First-principles data

formula; symmetry; case; theory; remark; result
V2AlC; R-3m; -; r2SCAN+SOC; -; "mean density of states in a window of roughly ±0.2 eV centred on EF 0.856 states/eV per atom; average Fermi velocity 2.485 10⁵ m/s"
SnAgCsCl₆; P312; -; DFT-LDA; -; enthalpy of formation -1.24 eV/atom
GaAlB2P4; Pm; -1.6% biaxial strain in the (100) plane; PBE0; -; wavenumber of the lowest-lying optical phonon at the Brillouin zone centre (negative if imaginary) 90.68 cm-1
CuPdRhZr; Pmmm; -; PET-OMAD-S (machine-learned potential); -; enthalpy of formation -0.66 eV/atom
AlCa₃O; Pm3̄m; -; LAK; -; mean density of states in a window of roughly ±0.4 eV centred on EF 0.495 states/eV per atom
SnCu₂Mg; P4/mmm; -; r2SCAN meta-GGA; -; theoretical electronic band gap 0.00 eV
AlTaO4; I41md; -; GW (G0W0 from HSE06); -; theoretical electronic band gap 4.94 eV
WTa₂SiC₄; P3m1; +1.6% biaxial strain in (0001), no Poisson relaxation; r2SCAN+SOC; -; "mean density of states in a window of roughly ±0.2 eV centred on EF 0.482 states/eV per atom; energy relative to the unstrained structure 9.470 meV/atom; direction-averaged in-plane stress σip (positive for tension) 7.160 GPa"
Na₄H₂O₂BrCl; Pm; -3% axial strain in the [010] direction; r2SCAN meta-GGA; -; wavenumber of the lowest-lying optical phonon at the Brillouin zone centre (negative if imaginary) 66.64 cm-1
Ta₂MgC; R3m; -; r2SCAN meta-GGA; -; "300 K lattice-scattering resistivity in the basal plane 39.89 uOhm cm; phonon-limited electrical resistivity ρc at 300 K 34.07 uOhm cm; e-ph coupling constant 0.238; electron mean free path (EMFP) at 300 K 8.298 nm"
AlGa₄ScAs₆; P3m1; -; DFT (PBEsol); doubtful; "orientationally averaged electronic relative permittivity εr,∞ 12.61; orientationally averaged refractive index in the long-wavelength limit 3.551"
FeRuSc₂; P4/mmm; -; r2SCAN meta-GGA; doubtful; K0 105 GPa